Computed values

## HgTi₁₁Ge₁₁WO₄₈ (space group Amm2)
DFT-r2SCAN results
cell volume per atom: 10.2 Å^3/atom

## Ta₃Au₂N₂ (space group P6₃/mmc)
DFT-r2SCAN results
cell volume per atom: 13.8 Å^3/atom

## Sc₇GaN₇ (space group P4/nmm)
DFT-r2SCAN results
cell volume per atom: 12.2 Å^3/atom

## Lu₂Ni₂O₇ (space group C2/m)
r²SCAN+U results
cell volume per atom: 13.7 Å^3/atom

## Ti₂GaGeSbTe (space group P4̄m2)
DFT-r2SCAN results
cell volume per atom: 19.2 Å^3/atom

## Ge₃Mo₄N₃ (space group P6₃/mcm)
DFT-r2SCAN results
cell volume per atom: 13.3 Å^3/atom

## Ni₃Cu₂ (space group R3̄m)
DFT-r2SCAN results
cell volume per atom: 10.8 Å^3/atom

## Cu3Al4AsS6 (space group R3)
DFT-r2SCAN results
cell volume per atom: 19.0 Å^3/atom

## TaMo3N6 (space group P63/mcm)
DFT-r2SCAN results
cell volume per atom: 11.1 Å^3/atom

## Ga₃Al₁₁O₁₈ (space group R32), no spin
r²SCAN+rVV10 results
cell volume per atom: 11.6 Å^3/atom

## SrIrO4 (space group C2/c)
DFT-r2SCAN results
cell volume per atom: 15.1 Å^3/atom

## Cr₂Be₃Si (space group P4₃32)
DFT-r2SCAN results
cell volume per atom: 9.9 Å^3/atom

## Cu₁₆Zn₈TiSi₇Te₁₆S₁₆ (space group P2)
r²SCANh results
cell volume per atom: 22.0 Å^3/atom

## Tl₂WO₆ (space group C2/c)
DFT-HSE06 results
cell volume per atom: 13.2 Å^3/atom

## Zn₂SnSiN₄ (space group Pmn2₁)
r²SCAN+rVV10 results
cell volume per atom: 11.7 Å^3/atom

## Sc₂NiSi (space group Fm3̄m)
r²SCAN+rVV10 results
cell volume per atom: 16.5 Å^3/atom